Computed values

DFT-LDA run on monoclinic Sn4SbAs3S2Te8 [Cm] (remark: doubtful: it includes the strain energy of another functional's geometry) finished: energy of mixing from Sn2Sb2STe4 and Sn2As2STe4 in the P-3m1 structure = 3.210 meV/atom
r2SCAN+rVV10 run on Sn4Sb3AsS2Te8 [Cm] (remark: doubtful: it includes the strain energy of another functional's geometry) finished: energy of mixing from Sn2Sb2STe4 and Sn2As2STe4 in the P-3m1 structure = 2.752 meV/atom